formula & symmetry & case & functional & remark & result \\
\hline
amorphous InGaZnO4 & - & reaction In-O + H2 → In-H + H-O of one molecule with one In-O bond, at one 2.09 Å bond picked for a low transition state, with the attacked In bonded to 5 O, and the leaving O to 1 Zn and 2 In at angles of 93° and 132° to the bond & transition-state theory on r2SCAN+rVV10 & not checked against measurements; a learned potential made the glass; other bonds change too; reducing the cations instead may be far more favourable; no tunnelling or back reaction & log₁₀(k0/s⁻¹) at 25 °C, with the zero-point term absorbed into the prefactor k0 12.9; log₁₀(k0/s⁻¹) at 400 °C, with the zero-point term absorbed into the prefactor k0 12.6; log₁₀(k0/s⁻¹) at 900 °C, with the zero-point term absorbed into the prefactor k0 12.4 \\
amorphous InGaO_x (In/Ga = 1/2) & - & O atom (neighbours Ga at 1.79 Å (which has 4 O), Ga at 1.97 Å (5 O), In at 2.11 Å (6 O)), sample 7, generated by quenching, no defect introduced, smeared by 1 eV, energy axis anchored to the peak position measured for ZnO & LAK with a full core hole on r2SCAN geometries & not checked against measurements; a learned potential made the glass & O K-edge XANES peak height (absolute cross section, peak 1 of 4) 1.14 Mb; O K-edge XAS peak cross-section (peak 2 of 4) 0.89 Mb; absolute height of the 3rd of 4 oxygen K-edge absorption peaks 0.68 Mb; maximum cross-section of the 4th of 4 peaks in the O K-edge absorption spectrum 0.42 Mb \\
gaseous SbO(OH)2 & - & name: dihydroxooxoantimony & binary-encounter-Bethe (BEB) theory on Hartree-Fock orbitals with an ωB97M-V threshold & this method missed its lab check & maximum total electron ionization cross section σ_max 8.21 Å² \\
HfZrO4 & P-1 & P on O's site, an ordered alloy, on the 2i site with 1 Hf + 2 Zr + 1 O neighbours at a mean 2.20 Å & DD-RSH-CAM & this method missed its lab check & highest thermodynamically stable charge state 7 e \\
amorphous Al2O3 on amorphous InGaZnO4 & - & O atom (bonded to 3 Al at 1.77 to 1.95 Å; 2.9 Å from the defect's centre; 2.7 Å into the amorphous Al2O3 from the interface) at an O vacancy with added S (charge 0; 5.3 Å into the amorphous Al2O3 from the interface) in a stack & HSE06 & one small model of the interface & ground-state IAO charge of O -0.91 e \\
Ru(0001) with 4.0 I/nm² on the terrace & - & etch step *RuI + *I → RuI2(g) (the Ru is an adatom, and takes I from the terrace), periodic surface cell, 1.01 nm² in area & r2SCAN+rVV10 & - & QTAIM charge of the reacting I atom in the transition state -0.20 e \\
noncentrosymmetric orthorhombic Pca2₁ polymorph of Hf0.5Zr0.5O2 & - & (101) layer under equibiaxial strain of -1%, one Hf16Zr16O64 special quasi-random cell, domain-wall-free polarization reversal through the tetragonal phase & HSE06 on r2SCAN+rVV10 geometries & - & theoretical Eg (at the transition state) 6.11 eV \\
surface reaction CH3_ads → CH2_ads + H_ads on single-crystal Rh(100) & - & - & harmonic transition-state theory on optB88-vdW//rev-vdW-DF2 & the same calculation in rev-vdW-DF2 missed its lab check on barriers & log10 k_fwd (s⁻¹) at 200 °C 9.9; log10 k_fwd (s⁻¹) at 300 °C 10.4; log10 k_fwd (s⁻¹) at 400 °C 10.8; log10 of the reverse rate constant in s⁻¹ at 300 °C, per site at unit coverages 8.4 \\
amorphous Ta2O5 with 4.7 OH groups/nm² & - & N atom (in C12H29N3Ta; bonded to C and Ta) of the adsorbed product of the step O-H* + Ta(NtBu)(NEt2)3 → O-Ta(NtBu)(NEt2)2* + HNEt2, adsorbate coverage of 0.79 per nm² & PBEsol ΔSCF on r2SCAN+rVV10 geometries & its lab check passed, but had no case like this; one small patch, and a learned potential made the glass; the surface is metastable, as it has a lower form; the product may have lower forms & N 1s core-level binding energy (CLBE, from the surface's pre-adsorption vacuum level, aligned to one measured peak) 400.66 eV \\
4H-SiC & P63mc, hexagonal & beryllium-beryllium pair (Be_Si–Be_Si), 4H polytype, charge -1, spin 1/2, on the hexagonal site of Si and the hexagonal site of Si, about C1 symmetry, nucleus: Be with 3 C at 1.80 to 1.81 Å, part of the defect, 3.86 Å from the atom with the most spin & PBEsol on HSE06 geometries & - & ⁹Be isotropic hyperfine interaction constant a 0.29 MHz; axial hyperfine constant (A∥ − a_iso)/2 of the ⁹Be nucleus -0.15 MHz; ⁹Be nuclear quadrupolar coupling constant CQ 1.96 MHz; Voronoi spin population of the atom 0.003 electrons \\
vitreous Nb2O5 & - & reaction Nb-O + NH3 → Nb-NH2 + H-O of one molecule with one Nb-O bond, site selected as typical, Nb–O distance 2 Å, first shell of 6 O for the attacked Nb and 2 Nb for the leaving O, Nb–O–Nb = 148° & r2SCAN+rVV10 & this method missed its lab check on reaction energies; a learned potential made the glass; other bonds change too; the search is unsure in glasses with a metal; the attacked bond doesn't fully break & energy of reaction from the separated gas molecule and glass, negative when energetically favored 0.35 eV \\
α-cristobalite SiO2(101) with 4.9 single silanols per nm² & - & reaction O-AlMe2* + MeOH → O-AlMe(OMe)* + CH4 (co-reactant's ligand exchange; following O-H* + AlMe3 → O-AlMe2* + CH4; the grafted Al is bonded to one O and one OH of the surface), 1.63 nm² cell & r2SCAN+rVV10 & - & TS bond length of the new Al-O bond 1.89 Å; TS bond length of the new H-O bond 1.30 Å; TS bond length of the new H-C bond 1.41 Å; transition-state O-H bond length, shorter of the two bonds broken 1.12 Å; transition-state O-H bond length, longer of the two bonds broken 1.22 Å; TS bond length of the scissile Al-C bond 2.07 Å \\
beta-Si3N4 & - & carbon-carbon pair (C_Si–C_Si), μ_tot(q = -1) = 1 μB, μ_tot(q = -2) = 0 μB, q = -1 in a metastable atomic configuration & DD-r2SCAN & one charge is never the lowest (negative U) & (1−/2−) double acceptor level above the valence band 2.03 eV; (1−/2−) double acceptor level below the conduction band 4.92 eV \\
bixbyite In2O3 & - & gallium-nitrogen pair (Ga_In–N_O), charge +2, spin 1/2, on the In site with 6 O at a mean 2.19 Å, about C1 symmetry, nucleus: In with 6 O at 2.13 to 2.34 Å, 3.32 Å from the atom with the most spin & r2SCAN on HSE06 geometries & - & quadrupolar coupling constant CQ of ¹¹⁵In 182 MHz; Voronoi spin population of the atom 0.011 electrons \\
Mo(C6H6)2 adsorbed on the (110) facet of tetragonal-phase MoSi2 terminated by molybdenum and silicon & - & - & optB88-vdW//rev-vdW-DF2 & the same calculation in rev-vdW-DF2 missed its lab check on binding energies & Gibbs free energy change on adsorption (harmonic) at 200 °C and 10 Pa 0.26 eV; Gibbs free energy change on adsorption (harmonic) at 300 °C and 10 Pa 0.50 eV; Gibbs free energy change on adsorption (harmonic) at 400 °C and 10 Pa 0.74 eV \\
hydroxylated monoclinic (-111) HfO2 with surface densities of 2.3 × 10¹⁴ cm⁻² terminal OH, 2.3 × 10¹⁴ cm⁻² bridging OH and 2.3 × 10¹⁴ cm⁻² H2O & - & O atom (bonded to H and C, and to Hf of the surface) of intact adsorbed EtOH, adsorbate coverage of 0.76 per nm² & r2SCAN+rVV10 & - & internuclear distance of the oxygen-hydrogen bond 0.98 Å; internuclear distance of the oxygen-carbon bond 1.44 Å; O–Hf bond length to the surface 2.30 Å; height along the surface normal, measured from the adsorbate-free slab's topmost heavy atom 0.3 Å \\
AlN(10-10), with one F on each top Al and one H on each top N & - & recoil ejection of H from the surface, kick along the outward normal to the H atom, which has 1 H-N bond to the surface and lies 0.64 Å below the highest atom, 0.93 nm² cell at 0 K & r²SCAN & not checked against measurements & single-point removal energy of neutral H with no geometry optimization 5.18 eV \\
monoclinic Ga2O3 & - & indium-zinc pair (In_Ga–Zn_Ga), charge 0, spin 1/2, on the Ga site with 4 O at a mean 1.84 Å and the Ga site with 6 O at a mean 2.00 Å, about Cs symmetry, nucleus: Zn with 4 O at 1.88 to 2.02 Å, part of the defect, 2.02 Å from the atom with the most spin & HSE06 & the isotropic part lacks core polarization & smallest-magnitude principal value of the ⁶⁷Zn hyperfine tensor -13.3 MHz; intermediate-magnitude principal value of the ⁶⁷Zn hyperfine tensor -22.2 MHz; largest-magnitude principal value of the ⁶⁷Zn hyperfine tensor -23.9 MHz \\
gaseous P2 & - & name: diphosphorus & binary-encounter-Bethe (BEB) theory on G0W0 levels//ωB97X-D3(BJ) & not checked against measurements & electron-impact total ionization cross section (TICS) at 100 eV 6.88 Å²; electron-impact total ionization cross section (TICS) at 200 eV 4.94 Å²; electron-impact total ionization cross section (TICS) at 500 eV 2.69 Å²; electron-impact total ionization cross section (TICS) at 1000 eV 1.58 Å² \\
orthorhombic ZrPbO3 & - & substitutional iron on the lead site, Wyckoff site 4g, coordinated by 4 O atoms, average bond length 2.50 Å & HSE06 & less sure for a partly filled d or f shell; a charge may not be stable; the carriers may be the host's own; the host's gap is unsure; this method missed its lab check & (3+/2+) triple donor level above the valence band 0.25 eV; (3+/2+) triple donor level below the conduction band 3.67 eV \\
Nb & Im-3m, cubic & freestanding 1.82 nm (111) film, conduction along [10-1] at 300 K, 19 atomic planes thick & r²SCAN & not checked against measurements; magnetic here, unlike the bulk, perhaps spuriously; functionals differ widely on its moments & ballistic electrical conductance per unit width with a rigid -0.2 eV shift of the Fermi level 19.0 G₀/nm; ballistic electrical conductance per unit width with a rigid -0.1 eV shift of the Fermi level 16.5 G₀/nm; ballistic electrical conductance per unit width with a rigid +0.1 eV shift of the Fermi level 13.8 G₀/nm; ballistic electrical conductance per unit width with a rigid +0.2 eV shift of the Fermi level 12.5 G₀/nm \\
monoclinic ZrO2 & P21/c, monoclinic & germanium-titanium pair (Ge_Zr–Ti_Zr), charge -2, atom: O with 1 Ti at 1.85 Å, 1 Ge at 2.02 Å and 1 Zr at 2.18 Å, 1.9 Å from the defect & PBEsol ΔSCF on r2SCAN geometries & such values missed their lab check & O 1s BE shift referenced to the same crystallographic site in the pristine host -0.34 eV; O 1s binding energy minus its site-averaged value in the defect-free lattice -0.56 eV \\
polar orthorhombic (Pca21) HfO2 with Sc on 6.25% of the cation sites and compensating vacancies on 1.56% of the O sites & - & (111) film at 0% biaxial strain, one quasi-random Hf30Sc2O63 cell, uniform polarization reversal with the polar and spacer layers swapping roles & r2SCAN+rVV10 & this method missed its lab check; real films switch at far lower fields & intrinsic coercive field for forward switching, from the steepest slope of the energy path 16.0 MV/cm; intrinsic coercive field from the maximum slope of the switching path, backward 14.9 MV/cm \\
P on Ge's site with added H near the interface of GeO2 on Ge(001) & - & 3.6 Å into the Ge from interface 1 & HSE06 & one site in one model; this method missed its lab check & isotropic hyperfine coupling constant A_iso of the 73Ge nucleus with the most spin density, charge state +1 -63.9 MHz \\